Computed values

MACE-MPA-0 (machine-learned potential) predicts that TiMnRu2 in P4/mmm has an elastic constant C44 of 115.2 GPa, a Poisson's ratio (Hill average) of 0.289, a longitudinal speed of sound in a polycrystal of 6.574 km/s, a transverse speed of sound in a polycrystal of 3.579 km/s and an elastic Debye temperature of 492.7 K.

PBEsol predicts that chalcopyrite silver indium disulfide has an elastic constant C44 of 23.23 GPa, a highest zone-centre vibration of the computed cell of 311.7 cm⁻¹, a Poisson's ratio (Hill average) of 0.381, a longitudinal speed of sound in a polycrystal of 4.125 km/s, a transverse speed of sound in a polycrystal of 1.808 km/s and an elastic Debye temperature of 211.2 K. In the lab, AgInS2 (I-42d) shows a Debye temperature of 201 K (chalcopyrite).